First-principles data

r²SCAN+rVV10+SOC predicts that the (110) surface of TaPtZn2 in P4mm (8.0 Å film) has a surface energy γ of 2.2 J/m2.

r²SCAN predicts that tetragonal LaMn12 in I4/mmm (remark: doubtful) has a DOS within ~0.4 eV of E_F of 0.832 states/eV per atom, a spin polarization ratio near the Fermi energy of -3.66 % and a largest local magnetic moment (spin contribution) of 2.482 μB.